A (1 1 0)-oriented surface of Y₂CuTe (space group Cmcm) (t_film = 7.9 Å) was studied in HSE06, where its calculated VBM–CBM gap equals 0.0 eV. Within HSE06, a (1 1 0)-oriented surface of Ca₂NiCuSn₄ (space group Amm2) (t_film = 7.8 Å) is found to have a calculated VBM–CBM gap of 0.0 eV.